First-principles data

formula & symmetry & system & functional & remark & result \\
\hline
Hf$_2$SnVO$_8$ & No. 35 & - & hybrid DFT (HSE06) & - & maximum spin magnetic moment on a single atom 0.874 μB \\
Pd2Te2IBr3 & Pm & - & rVV10 & - & enthalpy of formation -0.54 eV per atom \\
Rb$_2$LiBi & No. 63 & ε$_{biax}$ = -2% in the (001) plane & DFT (PBEsol) & - & theoretical energy gap 0.42 eV \\
LuGe$_2$NbO$_8$ & No. 82 & - & rMS-RPBEl & doubtful & electron effective mass 1.93 m_e \\